Computed values

formula  symmetry  functional  result
MgNi₂Cu₃  No. 191  r²SCAN  volume 13 Å³ per atom
C₁₅H₁₁NO₃S  No. 2  r2SCAN+rVV10  nearest neighbours (C–H) 1.08 Å; nearest neighbours (C–O) 1.21 Å; nearest neighbours (C–C) 1.38 Å; nearest neighbours (C–N) 1.41 Å; nearest neighbours (N–S) 1.71 Å
Gd₁₀Si₈O₃  No. 191  r²SCAN  log moment slope with log volume 0.01; hydrostatic bulk modulus 96.6 GPa
NaPb₂BiCl₈  No. 10  r2SCAN+rVV10  field gradient Vzz (Na) 0.36 ×10²¹ V/m²; field gradient's asymmetry (Na) 0.01; quadrupole coupling size (Na) 0.914 MHz; highest NQR line (Na) 0.457 MHz; field gradient Vzz (Pb) -7.30 ×10²¹ V/m²; field gradient's asymmetry (Pb) 0.62
Cs₂VPoSe₂  No. 12  r2SCAN+rVV10 shifted to the HSE06 gap  refractive index at 589 nm (along b) 2.16; refractive index at 589 nm (at 20° from a) 2.54; refractive index at 589 nm (at 15° from c) 2.96
Zr₃Te  No. 86  r²SCAN  mean Bader charge (Zr) 0.60 e; mean Bader charge (Te) -1.79 e
SrI₂·6H₂O  No. 150  r2SCAN+rVV10  distance to the next valence band 0.00 eV
Y₄Pd₃  No. 166  r²SCAN  absorption of a small sphere in water (400 to 700 nm) 31 μm²/μm³; absorption of a small sphere in water (700 to 1350 nm) 7.6 μm²/μm³
Sc₂Co₂In  No. 65  r²SCAN  absorption of a small sphere in water (400 to 700 nm) 14 μm²/μm³; absorption of a small sphere in water (700 to 1350 nm) 6.1 μm²/μm³
HfTiZnAl  No. 99  r²SCAN  formation energy -0.3 eV per atom
MnFeF₅·2H₂O  No. 74  r2SCAN+U  bulk modulus 57 GPa
Cs₅ClF₄  No. 12  r2SCAN+rVV10  electron mass (at 17° from [101]) 0.46 m_e; electron mass (along b) 0.48 m_e; electron mass (along [10−1]) 0.50 m_e
Na₃PbIn₃Br₈  No. 166  HSE  calculated band gap 2.9 eV
C19H10ClNO4  Cc  r2SCAN+rVV10  distance to the next valence band 0.04 eV
Tm₆Zn₂₃  No. 225  r²SCAN  reflectance (450 nm) 59 %; reflectance (550 nm) 61 %; reflectance (633 nm) 61 %; reflectance (650 nm) 62 %
C₁₈H₂₆F₁₂HgN₂P₂S₂  No. 2  r2SCAN+rVV10  electrons per atom (filled shells, F 2p) 5.6; band centre from the valence band top (filled shells, F 2p) -5.05 eV
K3LiNp2O6  C2/m  r²SCAN  sizes of spin moments (with spin-orbit coupling, Np) 2.47 μB
BaZn₂(AsO₄)₂  No. 148  r²SCAN  distance to the next valence band 0.00 eV
Mn(BH₄)₂  No. 142  r²SCAN  Neel temperature 91 K; mean field temperature 145 K; Curie Weiss temperature -164 K
Rb3YSc2Te6  C2/m  r2SCAN+rVV10  volume 35 Å³ per atom
Sc₅SbSe₅  No. 12  r²SCAN  reflectance (450 nm) 32 %; reflectance (550 nm) 28 %; reflectance (633 nm) 24 %; reflectance (650 nm) 23 %
Ti₃VMo  No. 12  r²SCAN  field gradient Vzz (V) 1.08 ×10²¹ V/m²; field gradient's asymmetry (V) 0.23; quadrupole coupling size (V) 1.36 MHz; highest NQR line (V) 0.289 MHz; field gradient Vzz (Mo) -6.10 ×10²¹ V/m²; field gradient's asymmetry (Mo) 0.57
Li₅Ni₅Sn₂O₁₂  No. 5  r2SCAN+U  electron effective mass 5.80 electron masses
Na2MgZrSe4  P2/m  r2SCAN shifted to the HSE06 gap  refractive index at 589 nm (at 33° from c) 2.63; refractive index at 589 nm (along b) 2.69; refractive index at 589 nm (at 14° from a) 3.04
Ba2Ag5Ga4  C2/m  r²SCAN  absorption of a small sphere in water (400 to 700 nm) 20 μm²/μm³; absorption of a small sphere in water (700 to 1350 nm) 6.2 μm²/μm³
Sr₂Rh₃IrGe₄  No. 115  r²SCAN  states at the Fermi level per eV per atom of its element (Sr 4d) 0.20; states at the Fermi level per eV per atom of its element (Rh 4d) 0.25; states at the Fermi level per eV per atom of its element (Ir 5d) 0.24; states at the Fermi level per eV per atom of its element (Ge 4s) 0.032; states at the Fermi level per eV per atom of its element (Ge 4p) 0.19
CuNiPuO6  P42nm  r2SCAN+U  volume 11 Å³ per atom
Ti₃Cu₄Zn₂  No. 66  r²SCAN  magnetic moment 0.0 μB per atom
La₂Pd₆SnB  No. 166  r²SCAN  states at the Fermi level per eV per atom of its element (La 5d) 0.86; states at the Fermi level per eV per atom of its element (La 4f) 0.087; states at the Fermi level per eV per atom of its element (Pd 4d) 0.37; states at the Fermi level per eV per atom of its element (Sn 5s) 0.018; states at the Fermi level per eV per atom of its element (Sn 5p) 1.42; states at the Fermi level per eV per atom of its element (B 2p) 0.41
SrSe₃  No. 113  r2SCAN+rVV10 shifted to the HSE06 gap  calculated onset above band gap 0.18 eV; onset of direct absorption at 10 per μm 2.73 eV; direct absorption at 589 nm 0.39 per μm; efficiency of an ideal solar cell 0.5 μm thick by direct absorption 17.7 %
Sc3RuC4  Immm  r²SCAN  mean Bader charge (Sc) 1.68 e; mean Bader charge (Ru) -0.16 e; mean Bader charge (C) -1.22 e
Zr₆Ni₁₆Ge₇  No. 225  r²SCAN  states at the Fermi level per eV per atom of its element (Zr 4d) 0.65; states at the Fermi level per eV per atom of its element (Ni 3d) 0.57; states at the Fermi level per eV per atom of its element (Ge 4s) 0.029; states at the Fermi level per eV per atom of its element (Ge 4p) 0.29